Calculated properties

## indium bismuthide [P4/nmm]
phonons alone in PBEsol, at 300 K results
electron mean free path λ (300 K): 11.1 nm

## Nb2CN [P-6m2]
phonons alone in PBEsol, at 300 K results
electron mean free path λ (300 K): 6.0 nm

## MgPtBi [F-43m]
phonons alone in PBEsol, at 300 K results
electron mean free path λ (300 K): 11.9 nm

## MgBeSi [P4/nmm]
phonons alone in PBEsol, at 300 K results
electron mean free path λ (300 K): 6.3 nm

## L11 PtCu [R-3m]
phonons alone in PBEsol, at 300 K results
electron mean free path λ (300 K): 28.2 nm

## Zr2CuSb3 [P-4m2]
phonons alone in r2SCAN, at 300 K results
electron mean free path λ (300 K): 5.9 nm

## MgRuGe [P4/nmm]
phonons alone in PBEsol, at 300 K results
electron mean free path λ (300 K): 12.4 nm

## Ca4Cd3 [I4/mmm]
phonons alone in PBEsol, at 300 K results
electron mean free path λ (300 K): 9.3 nm

## Li2NiN [P-3m1]
phonons alone in PBEsol, at 300 K results
electron mean free path λ (300 K): 25.7 nm

## LiIr [P-6m2]
phonons alone in PBEsol, at 300 K results
electron mean free path λ (300 K): 8.7 nm

## Re2Ga [P6_3/mmc]
phonons alone in PBEsol, at 300 K results
electron mean free path λ (300 K): 5.1 nm

## TiVB4 [P6/mmm]
phonons alone in PBEsol, at 300 K results
electron mean free path λ (300 K): 13.1 nm

## Sr2Ga2I [P63/mmc]
phonons alone in PBEsol, at 300 K results
electron mean free path λ (300 K): 4.8 nm

## antiperovskite Ti3InC [Pm-3m]
phonons alone in PBEsol, at 300 K results
electron mean free path λ (300 K): 4.2 nm

## LiIrAl2 [Fm-3m]
phonons alone in PBEsol, at 300 K results
electron mean free path λ (300 K): 10.1 nm

## Ni2AlSi3 [P-4m2]
phonons alone in PBEsol, at 300 K results
electron mean free path λ (300 K): 25.2 nm

## CaRu2Si2 [I4/mmm]
phonons alone in PBEsol, at 300 K results
electron mean free path λ (300 K): 14.1 nm

## B20 RhGe [P213]
phonons alone in PBEsol, at 300 K results
electron mean free path λ (300 K): 12.6 nm

## ScHfC2 [R-3m]
phonons alone in PBEsol, at 300 K results
electron mean free path λ (300 K): 12.1 nm

## LiNi2Al3 [P-3m1]
phonons alone in PBEsol, at 300 K results
electron mean free path λ (300 K): 19.2 nm

## YNiAl4Ge2 [R-3m]
phonons alone in PBEsol, at 300 K results
electron mean free path λ (300 K): 20.8 nm

## ZrTl [P4/mmm]
phonons alone in PBEsol, at 300 K results
electron mean free path λ (300 K): 8.9 nm

## NaSn2P2 [R-3m]
phonons alone in PBEsol, at 300 K results
electron mean free path λ (300 K): 4.0 nm

## MoGeSi [P4/nmm]
phonons alone in PBEsol, at 300 K results
electron mean free path λ (300 K): 30.0 nm

## Sn4As3 [R-3m]
phonons alone in PBEsol, at 300 K results
electron mean free path λ (300 K): 10.2 nm

## LuCo2Ge2 [I4/mmm]
phonons alone in PBEsol, at 300 K results
electron mean free path λ (300 K): 8.7 nm

## Na2Pt [P6/mmm]
phonons alone in PBEsol, at 300 K results
electron mean free path λ (300 K): 23.8 nm

## La2CdH2 [I4/mmm]
phonons alone in PBEsol, at 300 K results
electron mean free path λ (300 K): 4.0 nm

## Li2PtAg2 [R-3m]
phonons alone in r2SCAN, at 300 K results
electron mean free path λ (300 K): 27.1 nm

## Rh2GaAl [P4/mmm]
phonons alone in PBEsol, at 300 K results
electron mean free path λ (300 K): 31.9 nm

## Ca2Pd3Be [R-3m]
phonons alone in PBEsol, at 300 K results
electron mean free path λ (300 K): 16.1 nm

## TiV4B4P3 [P-6m2]
phonons alone in PBEsol, at 300 K results
electron mean free path λ (300 K): 11.5 nm